MoSeTe (P-3m1, no. 164) by r2SCAN (remark: doubtful: it includes the strain energy of another functional's geometry) => formation enthalpy -0.49 eV per atom
Al3Sc4N7 (R-3m, no. 166) by LAK => calculated energy gap 1.13 eV